At the DFT (LDA) level, an ultrathin sheet of GaSbSe₃ (biaxially strained in plane by +1%) shows a work function φ of 4.42 eV. At the DFT-PBEsol level, an ultrathin sheet of ZrSnSSe₃ (uniaxial Δa/a0 = +1.2%, with a the shortest lattice vector) shows a work function φ of 6.03 eV. At the DFT-PBE level, an ultrathin sheet of WNbS₃Se (remark: doubtful) shows a work function φ of 5.84 eV. At the DFT-PBEsol level, an ultrathin sheet of HfTi₂Se₅Te (remark: doubtful) shows a work function φ of 5.13 eV. According to DFT-PBEsol, a sheet of NbS2 (on the lattice of NbSe2) has a work function φ of 6.19 eV. According to rSCAN, a sheet of AgF2 has a work function φ of 7.27 eV. According to DFT-PBE, a sheet of In2Te2S has a work function φ of 5.22 eV. According to r2SCAN+rVV10, an ultrathin sheet of PdNb₂Te₆ (biaxially strained in plane by +1.5%) has a work function φ of 4.96 eV. According to PW91, an ultrathin sheet of MoReS₄ has a work function φ of 4.53 eV. According to DFT-PBEsol, an ultrathin sheet of HfVSe₂Te₂ (remark: doubtful) has a work function φ of 5.20 eV. According to DFT (LDA), an ultrathin sheet of titanium(III) oxide chloride (TiOCl) has a work function φ of 5.39 eV. According to DFT-PBEsol, an ultrathin sheet of WAsBr (biaxially strained in plane by -1%) has a work function φ of 4.46 eV.